LAK on r²SCAN geometries gives an In atom (neighbours O at 2.09, 2.10, 2.13, 2.30 and 2.38 Å; H at 1.81 Å; nearest metal Ga at 3.00 Å; 1.81 Å from the defect) at interstitial H (charge -1; as H on metal; nearest metals In at 1.8 Å, Ga at 1.9 Å, Ga at 2.6 Å, In at 2.7 Å and Ga at 3.2 Å) in amorphous InGaO_x (In/Ga = 1/2) (remark: such values missed their lab check, which had only other elements; a learned potential made the glass; usually not the lowest form at this charge) a ¹¹⁵In NMR quadrupolar coupling parameter C_Q of -281 MHz and a quadrupolar asymmetry of 0.35.
DD-RSH-CAM predicts that a hydrogen interstitial in Bi₃SbTe₆ (space group #166) (ordered alloy) (remark: a lower state may be missing; spin-orbit coupling matters here, and is left out; this method missed its lab check) has a (-1/+1) defect level above the top of the valence band of 0.37 eV and a (-1/+1) defect level below the bottom of the conduction band of 0.19 eV.
r²SCAN+rVV10 gives the oxygen vacancy near the interface between nitrided SiO₂ and the polar faces of 4H-SiC (0.6 Å into the amorphous SiO2 from interface 2, the C face, (000-1), of 4H-SiC against nitrided SiO2, total charge 0, reaction: Si-C + H2 → Si-H + H-C) (remark: one path at one site in one model; may include a change elsewhere in the stack; the reactants have a lower arrangement; not checked against measurements) an E_IS relative to neutral site + H₂(g) of 0.33 eV.
BEEF-vdW on rescaled rev-vdW-DF2 geometries predicts that sub-surface interstitial N below Ni(111) in its ferromagnetic state (N coverage 4.2 atoms/nm² (2 per cell), most weakly bound atom at its most stable site 2.15–4.3 Å below the surface, the rest staying adsorbed) (remark: the same calculation in rev-vdW-DF2 missed its lab check on pure metals) has an energy relative to the N adatom of 0.86 eV.
LAK on r²SCAN geometries gives an O atom (bonded to 2 In and 2 Zn; 2.98 Å from the defect) at interstitial H (charge +1; as a hydroxyl; nearest metals Zn at 2.4 Å, Zn at 2.4 Å, Zn at 2.5 Å, Zn at 2.6 Å and Zn at 2.7 Å) in amorphous InZnO_x (In/Zn = 1/5) (remark: such values missed their lab check; a learned potential made the glass; includes a lasting rearrangement of the glass) a ¹⁷O quadrupolar coupling constant C_Q of -2.10 MHz.
r2SCAN predicts that Si on P's site in InAl3P4 (space group P-43m) (an ordered alloy) (remark: the spin is unsure) has a N_unpaired (q = 0) of 1, a N_unpaired (q = -1) of 0.0 and a Si local moment for q = 0 (PAW sphere) of 0.15 Bohr magnetons.
r²SCAN ΔSCF on r²SCAN+rVV10 geometries gives a C atom (bonded to H and 2 C; one of 3 alike) of intact adsorbed pyridine on clean α-Al₂O₃(11̄02) surface (0.82 nm⁻² coverage) a C 1s BE (vs. E_vac of the adsorbate-free surface, one-point calibration to experiment) of 291.16 eV.
r2SCAN predicts that diffusion of the pair of substitutional Cl and a vacancy on Ru sites along the Σ5 (210)[001] symmetric tilt grain boundary in CsCl-type RuAl (remark: not checked against measurements) has a defect segregation energy with respect to bulk RuAl (negative = bound) of -1.76 eV.
r2SCAN predicts that an In atom (with a share of the trapped electrons; neighbours O at 2.11, 2.16, 2.31 and 2.48 Å; nearest metal Ga at 2.65 Å; 1.61 Å from the defect) at an O vacancy holding one H (charge -1; as H on metal; the missing O was bonded to 2 In and 1 Ga; nearest metals In at 1.6 Å, Ga at 1.8 Å, In at 2.2 Å, In at 3.5 Å and In at 3.5 Å) in amorphous InGaO_x (In/Ga = 2/1) (remark: a learned potential made the glass; it may ionize in a larger cell; metals trap two of the electrons, and in HSE06 such forms are almost never as stable as charge +1) has an increase in s-electron count within the atomic sphere relative to the same atom without the defect of 0.15.
transition-state theory on HSE06-D3(BJ)//r²SCAN+rVV10 gives the etch step (*Si)SiCl3 + *Ge-Cl → *Si-*Ge + SiCl4(g), where the two that stay were already bonded before the step (SiCl4 leaving, with a neighbour's Cl; once the site has reacted with 2 Cl2) on Cl/Si₀.₅Ge₀.₅(100)-(2×1) at a coverage of one Cl on each dimer atom (Si–Cl = 2.05/2.05/2.06 Å and Si–Si = 2.46 Å at the reacting Si before scission of its 2.46 Å bond, 1.22 nm² supercell) (remark: r2SCAN+rVV10 missed its lab check on barriers; includes the strain of a crowded layer; one random arrangement of the alloy) a barrier-crossing rate constant at 25 °C, expressed as log10(k/s⁻¹) of 1.9, a barrier-crossing rate constant at 250 °C, expressed as log10(k/s⁻¹) of 7.0 and a barrier-crossing rate constant at 600 °C, expressed as log10(k/s⁻¹) of 9.8.
ωB97M-V/SMD//B3LYP-D4 predicts that Si–O bond cleavage in Si(CH₂Cl)(CH₃)₂-OSiH₃ (silylated oxide or low-k film cluster model) by HF₂⁻ in aqueous solution (microsolvated by 3 extra waters, 1 mol/L etchant, associative route) (remark: this method missed its lab check; the change with temperature is unreliable) has an overall free-energy barrier ΔG‡ (80 °C, largest climb from the reactants or any earlier minimum) of 85.7 kJ mol⁻¹ and a log10(k_Eyring/s⁻¹) per bond at 80 °C with 1 mol/L etchant of 0.2.
r²SCAN with HSE06 band edges gives interstitial Ag in FeSi-type RuSi (space group P213) (in the growth that favours it most, with chemical potentials relative to the elements of 0 eV for Ag) (remark: an unsure finite-size correction; a lower state may be missing; the guest may have taken a host atom's site; not checked against measurements) an E_form at the VBM (q = +1) of 6.35 eV and a midgap formation energy of 6.72 eV.
r²SCAN on HSE06 geometries predicts that the complex formed by zirconium on the hafnium site and tantalum on the hafnium site in m-HfO₂ (charge 0, spin 1/2, about C1 symmetry, nucleus: Hf with 7 O at 2.04 to 2.25 Å, 3.42 Å from the atom with the most spin) (remark: hardly checked against measurements for such a metal; the isotropic part lacks core polarization) has an A_iso(¹⁷⁷Hf) of 23.2 MHz and a ¹⁷⁷Hf anisotropic hyperfine parameter b (A∥ = a + 2b) of -0.42 MHz.
ωB97M-V//ωB97X-D3(BJ) predicts that YCl₃ + Si₂Cl₆ → Y(SiCl₃)Cl₂ + SiCl₄ (silylation, gas phase) (remark: not checked against measurements; the saddle lies below the separated products) has an activation enthalpy at 298 K relative to the separated reactants on the singlet surface of 51.1 kJ mol⁻¹.
PBEsol predicts that randomly placed S atoms on Mo sites in Mo (space group Im-3m) (12.0 per 100 lattice sites) has a root mean square deviation (RMSD) of atomic positions from the lattice sites of 0.17 Å and an ε₁,max over all cells, relative to the perfect crystal at equal volume, ±2 points of 1.1 %.
HSE06 predicts that bismuth on the tellurium site in paratellurite (TeO₂) (remark: this charge state isn't settled) has a nearest-neighbour Bi–O distance, charge state +2 of 2.29 Å, an off-center distance of the Bi dopant, charge state +2 of 0.91 Å, a nearest-neighbour Bi–O distance, charge state +1 of 2.12 Å, an off-center distance of the Bi dopant, charge state +1 of 0.47 Å, a nearest-neighbour Bi–O distance, charge state -1 of 2.11 Å and an off-center distance of the Bi dopant, charge state -1 of 0.23 Å.
HISS + one-dimensional multiphonon theory with HSE06 coupling gives the complex formed by a hydrogen interstitial and a silicon-site vacancy in 4H-SiC (at the h site of Si, total magnetic moment 1 μ_B for q = 0 and 2 μ_B for q = -1) (remark: may be a broken-symmetry spin state; the spin is unsure; other routes probably dominate; such values missed their lab check badly, and real capture can be far faster) a direct multiphonon hole capture cross-section at 300 K, charge state -1 of 1.6e-21 cm².
ωB97M-V//ωB97X-D3(BJ) gives the protolytic elimination of HF from TaF₅ + CH₃CH₂OH to form Ta(CH₃CH₂O)F₄ in the gas phase (remark: this method missed its lab check on activation energies; the saddle lies below the separated products) an activation enthalpy at 298 K relative to the separated reactants on the singlet surface of -16.7 kJ mol⁻¹.
r²SCAN+rVV10 predicts that 2H-stacked MoS₂ (P63/mmc) in which silicon substitutes for 2.08% of the sulfur atoms (impurity density 7.7×10²⁰ cm⁻³) (regular array of neutral impurities in a bulk layered crystal clamped at its undoped r2SCAN+rVV10 lattice) (remark: not checked against measurements) has a mean linear strain ε_lin if the fixed-cell constraint were released of -0.156 %, a relative change in lattice parameter c on relaxing the cell of -1.013 %, a lattice strain perpendicular to the c axis upon cell relaxation of 0.273 %, a linear lattice dilation per unit dopant density of -2.03 Å^3 and a computed energy gap change attributable purely to doping-induced lattice strain of -0.059 eV.
r2SCAN gives a Ga atom (bonded to 5 O; 3.10 Å from the defect) at an O vacancy holding two H (charge 0; as two H on metals; the missing O was bonded to 2 Ga and 2 Zn; nearest metals Zn at 1.9 Å, Ga at 2.0 Å, Ga at 2.1 Å, Zn at 2.4 Å and Zn at 3.4 Å) in non-crystalline In–Ga–Zn oxide with [In]:[Ga]:[Zn] = 1:3:2 (remark: such values missed their lab check; a learned potential made the glass; the sign means little, as η is near 1) a C_Q(⁷¹Ga) of 15.8 MHz and a quadrupolar asymmetry of 0.92.
ωB97M-V/C-PCM//B3LYP-D4 predicts that hydrolytic cleavage of the silicon–oxygen bond of the SiO₂ model compound Si(OH)₂F-OSiH₃ by H2O in an aqueous medium (pure water, 4 explicit water molecules added, via the associative pathway) (remark: this method missed its lab check; the change with temperature is unreliable) has a log10 of the pseudo-first-order Eyring rate constant per bond in s⁻¹ at 80 °C in pure water of 1.8 and a log10 of the pseudo-first-order Eyring rate constant per bond in s⁻¹ at 160 °C in pure water of 1.8.
PBEsol on HSE06 geometries gives Hg on Ga's site in wurtzite GaN (space group P63mc) (charge +1, spin 1, about Cs symmetry, nucleus: Ga with 4 N at 1.93 to 1.95 Å, 1.95 Å from the atom with the most spin, mean of 3 alike) a nuclear quadrupole coupling constant (NQCC) of gallium-69 of 10.3 MHz and a Voronoi spin population of the atom of 0.000 electrons.
HSE06 predicts that N on C's site next to a vacancy of C in C (space group Fd-3m) (net spin 2 μB at charge -1 and 1 μB at charge -2) (remark: from an extrapolated curve; such barriers missed their lab check, and real ones can be far lower) has a classical barrier for electron capture at charge state -1 (configuration-coordinate diagram) of 0.18 eV.
RPBE on rescaled r²SCAN geometries predicts that boron trapped by the nitrogen vacancy in Nb₄N₃ (space group #139) (lowest-energy N site, B coordinated to 6 Nb) (remark: not checked against measurements; includes the vacancy's move to another kind of site; a site further from the vacancy may bind it more) has an E_b of interstitial B to the vacancy (no ZPE, E_b > 0 for attraction) of -0.05 eV and a zero-point-corrected vacancy binding energy E_bind of interstitial B (ZPE from r2SCAN, positive when binding is favorable) of -0.06 eV.